DFT results

Crystal & Case & Method & Remark & Initial-state O 1s core-level binding energy shift relative to the O average in the defect-free film [eV] & O 1s binding energy shift without final-state effects, relative to the same atom in the absence of the defect [eV] \\
\hline
a-InGaZnO4 obtained at a quenching rate of 270 K ps⁻¹ & O atom (bonded to 2 Ga and 1 Zn; 2.58 Å from the defect) at an O vacancy holding one H (charge -1; as H on metal; the missing O was bonded to 2 In and 1 Ga; nearest metals Ga at 1.6 Å, In at 2.1 Å, In at 2.7 Å, Ga at 3.5 Å and Ga at 3.6 Å) & r²SCAN & not checked against measurements; a learned potential made the glass; it may ionize in a larger cell; metals trap two of the electrons, and in HSE06 such forms are almost never as stable as charge +1; without the cell's charged background, about 0.2 eV higher per unit of positive charge; with the core hole its sign may differ & -0.19 & -0.31 \\